DFT results

compound & symmetry & functional & result \\
\hline
IrZn2 & Pnma & r2SCAN & plasma frequency ω$_p$ 4.64 eV; Fermi velocity v$_F$ (rms) 6.14 ×10⁵ m/s; figure of merit ρ$_{0λ}$ 14.5 ×10⁻¹⁶ Ω m²; lowest plasma frequency ω$_p$ 3.51 eV; largest principal value of ω$_p$ 5.84 eV; ρ$_{0λ}$ along the best axis 10.0 ×10⁻¹⁶ Ω m² \\
MgFe$_2$F$_6$ & Pnnm & r2SCAN+U & electron effective mass along the b axis 0.95 m₀; m$_e$* along a 1.1 m₀; m$_e$*[001] 1.2 m₀ \\
ScZrTi & Cmcm & r2SCAN & plasma frequency ω$_p$ 2.79 eV; Fermi velocity v$_F$ (rms) 2.53 ×10⁵ m/s; figure of merit ρ$_{0λ}$ 17.2 ×10⁻¹⁶ Ω m²; lowest plasma frequency ω$_p$ 1.36 eV; largest principal value of ω$_p$ 3.58 eV; ρ$_{0λ}$ along the best axis 10.9 ×10⁻¹⁶ Ω m² \\
Ca$_2$PdAg$_3$ & Cm & r2SCAN & electric field gradient V$_{zz}$ at Pd -5.34 ×10²¹ V/m²; Pd-site field-gradient asymmetry parameter 0.92; absolute value of eQV_zz/h at the palladium nucleus 85.1 MHz; highest NQR transition frequency for Pd 22.8 MHz \\